Computed values

| formula | symmetry | case | functional | remark | classical (001) in-plane migration barrier (no ZPE) [eV] | activation energy for migration in the (001) plane including r2SCAN zero-point energy [eV] |
|---|---|---|---|---|---|---|
| AlCV2 | P63/mmc, #194 | Cl interstitial migration | RPBE on rescaled r2SCAN geometries | not checked against measurements | 1.68 | 1.67 |